First-principles data

1. AuAg3Ba8 (R-3m, no. 166): r²SCAN+rVV10 Fermi-level density of states 0.73 per eV per atom